Compound & Symmetry & System & Theory & Remark & Result \\
\hline
LaMoO3 & Pnma & temperature: 300 & HSE06 & without scattering by spins & lattice thermal conductivity in its best direction at 300 K by the Boltzmann equation in HSE06 5.46 W/(m K); mean lattice thermal conductivity with one isotope of each element at 300 K by the Boltzmann equation in HSE06 5.21 W/(m K); lattice thermal conductivity along a at 300 K by the Boltzmann equation in HSE06 5.19 W/(m K); lattice thermal conductivity along b at 300 K by the Boltzmann equation in HSE06 4.83 W/(m K); lattice thermal conductivity along c at 300 K by the Boltzmann equation in HSE06 5.46 W/(m K) \\
L12 VPd3 (111) surface & - & - & r2SCAN & - & work function 4.70 eV \\
Zr2CN & R-3m, no. 166 & - & r2SCAN, for the best-conducting or the mean polarisation & above a zero of ε1 at 2.09 eV that is too damped to count & energy of the lowest plasmon for the best-conducting or the mean polarisation 15.28 eV \\
PbCr4S8 & F-43m, no. 216 & - & r2SCAN, at 300 K with vibrations & - & volume at 300 K with vibrations by r2SCAN 20.79 Å³ per atom \\
LuFe2 & P63/mmc, no. 194 & - & r2SCAN & - & formation energy -0.04 eV/atom \\
MgRh3H & Pm-3m, no. 221 & - & r2SCAN & - & shear modulus 90 GPa; Young's modulus 233 GPa \\
YPtF7 & P21/c, no. 14 & - & r2SCAN0 & without LO-TO splitting & highest zone-center phonon frequency 695 cm-1 \\
PdZn2 & Cmm2, no. 35 & - & r2SCAN & - & net magnetic moment 0.00 μB/atom \\
SrTe2 & I4/mcm & - & r2SCAN+rVV10 & - & net magnetic moment 0.00 μB/atom \\
Sc3Cu4Ge4 (114) surface & Immm, no. 71 & - & r2SCAN & - & work function 4.27 eV \\
BeTe & F-43m, no. 216 & - & HSE06 & - & net magnetic moment 0.00 μB/atom \\
Sr2La2MgSn3O12 & P1 & - & r2SCAN & - & lattice thermal conductivity along a at 300 K by the Boltzmann equation in r2SCAN 3.80 W/(m K); lattice thermal conductivity along b at 300 K by the Boltzmann equation in r2SCAN 4.28 W/(m K); lattice thermal conductivity along c at 300 K by the Boltzmann equation in r2SCAN 4.31 W/(m K); free path beyond which half of the heat is carried at 300 K by the Boltzmann equation in r2SCAN 67.3 nm; mean lattice thermal conductivity with one isotope of each element at 300 K by the Boltzmann equation in r2SCAN 4.14 W/(m K); share of the heat-carrying phonons' scattering that is by four-phonon collisions at 300 K by the Boltzmann equation in r2SCAN 5.6 % \\